Computed values

With r²SCAN, we obtain for the C_i–S_Cu defect pair in copper (Cu) [Fm-3m, cubic] (pair at 1.75 Å in a cell of 108 lattice sites, no bridging host atoms, 4 Cu in the first shell of C) a change in the relaxation volume on pairing of -1.5 Å³, a largest displacement of a host atom of 0.13 Å, a Bader charge of C of -0.77 e, a shortest C-Cu distance of 1.98 Å, a Bader charge of S of -0.42 e and a shortest S-Cu distance of 2.24 Å. With r²SCAN, we obtain for a pair of H atoms occupying interstitial sites in ruthenium (Ru) [P6_3/mmc, hexagonal] (96-site supercell, pair separation 3.47 Å, 1 common host neighbor, each H coordinated by 6 Ru) a change in the relaxation volume on pairing of -0.1 Å³, a largest displacement of a host atom of 0.04 Å, a Bader charge of H of -0.20 e and a shortest H-Ru distance of 1.92 Å. With r²SCAN, we obtain for the Ti-H pair (Ti on Mo's site and interstitial H) in Mo [Im-3m] (108-site supercell, 3.61 Å apart, sharing 1 host neighbour, H beside 4 Mo) a change in the relaxation volume on pairing of 0.0 Å³, a largest displacement of a host atom of 0.08 Å, a Bader charge of Ti of 1.21 e, a shortest Ti-Mo distance of 2.73 Å, a displacement of Ti off the lattice site of 0.00 Å and a Bader charge of H of -0.53 e. With r²SCAN, we obtain for the pair formed by an off-center S_Al substitutional defect and an interstitial H atom in aluminum (Al) [Fm-3m, cubic] (108-site cell, d(H–S) = 4.40 Å, 1 host neighbor in common, CN(H–Al) = 4, CN(S–Al) = 4) a change in the relaxation volume on pairing of -0.5 Å³, a largest displacement of a host atom of 0.14 Å, a Bader charge of H of -1.16 e, a shortest H-Al distance of 1.84 Å, a Bader charge of S of -1.80 e and a shortest S-Al distance of 2.38 Å. With r²SCAN, we obtain for interstitial C paired with interstitial N in iridium (Ir) [Fm-3m, cubic] (108-site cell, d(C–N) = 3.36 Å, 1 host neighbor in common, CN(C–Ir) = 6, CN(N–Ir) = 4) a change in the relaxation volume on pairing of 0.4 Å³, a largest displacement of a host atom of 0.26 Å, a Bader charge of C of -0.61 e, a shortest C-Ir distance of 1.97 Å, a Bader charge of N of -0.85 e and a shortest N-Ir distance of 1.90 Å. With r²SCAN, we obtain for interstitial O paired with Mo substituting for Al in copper dialuminide (CuAl2) [I4/mcm, tetragonal] (θ phase structure, 96-site supercell, 3.68 Å apart, sharing 1 host neighbour, O beside 4 Al) a change in the relaxation volume on pairing of 0.7 Å³, a largest displacement of a host atom of 0.48 Å, a Bader charge of Mo of -0.64 e, a shortest Mo-Al distance of 2.52 Å, a displacement of Mo off the lattice site of 0.65 Å and a Bader charge of O of -1.82 e. Calculations on the nitrogen-oxygen complex with each atom occupying its own nickel vacancy in an off-centre position in nickel monoaluminide (NiAl) [Pm-3m, cubic] (CsCl structure, supercell of 108 sites, pair distance 2.72 Å vs 2.86 Å between their ideal sites, no common host neighbours, N with 1 Ni and 4 Al neighbours, O with 4 Al) with r²SCAN yield a change in the relaxation volume on pairing of -2.6 Å³, a largest displacement of a host atom of 0.32 Å, a Bader charge of N of -2.22 e, a shortest N-Ni distance of 1.90 Å, a displacement of N off the lattice site of 1.28 Å and a Bader charge of O of -1.79 e.